1. ferroelectric orthorhombic HfO2, Mg substituting for Hf next to La substituting for Hf, energetically preferred configuration in each charge state: HSE06 (remark: the supercell may bias an open shell's anisotropy; not checked against measurements) slope of the defect formation energy versus biaxial strain in the (001) plane (tensile positive) for charge state 0 -152 meV/%, formation energy change per unit tensile strain under [100] uniaxial stress, defect charge 0 59 meV/%